a-SiO₂ slab with 4.1 surface OH per nm², reaction PhSH → SPh* + H* (by S-H scission, opening one of the surface's Si-O bonds; PhSH = benzenethiol), 1.45 nm² cell, gas at 10 Pa; transition-state theory on optB88-vdW//r2SCAN+rVV10 (remark: r2SCAN+rVV10 missed its lab check on sticking probabilities; one patch of a glass that a learned potential made; the slab has a lower form; with estimated vibrations); log10 of the rate constant of the reaction from the adsorbed state in s⁻¹ (250 °C) -3.9